Simulation summary

When Bi₂CdCe (I4/mmm) is calculated with HSE06, the calculated band-gap energy is 0.00 eV.
We ran r²SCAN+rVV10 on Br₄CsTl (P2₁2₁2₁) and found that its Cs 5p electron count per atom (filled states) is 6.0, its Cs 5p-band center vs. VBM (occupied states) is -6.55 eV, its Tl 6s electron count per atom (filled states) is 1.1, its Tl 6s-band center vs. VBM (occupied states) is -5.79 eV, its Tl 6p electron count per atom (filled states) is 1.4 and its Br 4p electron count per atom (filled states) is 5.4.
We ran r²SCAN shifted to the HSE06 gap on AgScSe₃Sr (P2₁/m) and found that its principal refractive index at 589 nm (axis inclined 36° to c) is 2.89, its b-axis refractive index at 589 nm is 2.97 and its refractive index at 589 nm in a direction 52° from the a axis is 3.05.
When Gd3Au3Bi4 (I-43d) is calculated with HSE06, the calculated minimum direct energy gap is 0.74 eV.